Calculated properties

According to PBEsol ΔSCF on r2SCAN+rVV10 geometries, a C atom (in C12H33N4Zr; bonded to 3 H and N; one of 4 alike) of reacted Zr(NEtMe)4 (turned into C12H33N4Zr (with H from the slab, on O)) on OH-terminated α-quartz SiO2(0001) with 9.7 OH nm⁻² as geminal silanols (adsorbate coverage of 0.70 per nm²) (remark: not checked against measurements; other products may be lower) has a C 1s core-level shift with respect to C bound to 3 H and N in gaseous Zr(NEtMe)4 of -0.05 eV.